Compound & Symmetry & System & Method & Remark & Result & observed \\
\hline
Al3PAsSb & #156 & - & PET-MAD-S 1.6 (machine-learned potential) & - & shear modulus (VRH average) 35.87 GPa; Hill-averaged Young's modulus 90.77 GPa; elastic constant C11 114.5 GPa; elastic constant C12 40.09 GPa; elastic constant C13 34.16 GPa; elastic constant C33 134.5 GPa & - \\
TlAlAs2 & #123 & - & revPBE & - & density of states N(E) averaged over approximately EF ± 0.2 eV 0.412 states/eV per atom & - \\
TaNb2N3 & #12 & - & DFT-r2SCAN & - & atomic volume 10.7 Å3/atom & - \\
YVO3 & #74 & - & r2SCAN+rVV10 & - & net magnetization 0.40 μ_B/atom & - \\
ordered HfW0.5Mo1.5N3 & #156 & - & WC & - & density of states N(E) averaged over approximately EF ± 0.4 eV 0.404 states/eV per atom & - \\
ScNbPb4 & I422 & - & DFT-PBEsol & - & theoretical density 10.68 g/cc; average nearest-neighbor distance 2.988 angstrom; lattice parameter a 7.158 angstrom; c-axis length 5.870 angstrom; ⟨dNN⟩ (Pb site, 9-fold coordination) 3.296 angstrom & - \\
NaLiAg2In4S8 & C2 & - & DFT-r2SCAN & - & hole effective mass (harmonic mean over directions) 0.659 mₑ & - \\
In2Ga3As3Bi2 & #160 & - & PBE+D3(BJ) & - & density of states N(E) averaged over approximately EF ± 0.2 eV 0.193 states/eV per atom & - \\
TaSi3Ge4 & P-43m & - & DFT (LDA) & - & softest optical mode frequency at q = 0 (negative if unstable) 55.95 cm-1 & - \\
CuAu-ordered InGaP2 & P-4m2 & - & DFT-PBE & - & lattice parameter a 4.046 angstrom; c-axis length 5.769 angstrom; theoretical density 4.334 g/cc; average nearest-neighbor distance 2.452 angstrom & - \\
KTi2TaO6 & P4mm & - & HSE03 & not the ground state & largest local spin magnetic moment μ_spin 1.153 μ_B & - \\
β-Si3N4 & P63/m & +3.6% uniaxial strain along [1-100] & DFT-PBE & doubtful & electron effective mass 0.71 mₑ & Si3N4 (amorphous): electron mass = 0.5 m_e (film, approximate value) \\
fcc titanium & - & +3% biaxial strain in the (110) plane & optB88-vdW & - & calculated band gap 0.00 eV & unstrained Ti (hexagonal): band gap = 0 eV (a metal, no gap) \\
NbSn3S8 & - & sheet, -1% biaxial strain in its plane & DFT-PBE & - & WF 5.82 eV & - \\
half-Heusler YNiBi & - & +1.5% biaxial strain in the (001) plane & DFT-PBEsol & - & E(ε) − E(0) 5.885 meV/atom; average in-plane stress (σxx + σyy)/2 (tensile > 0) 2.893 GPa & - \\
Na2GeS3 & #36 & - & DFT-r2SCAN & - & atomic volume 24.8 Å3/atom & - \\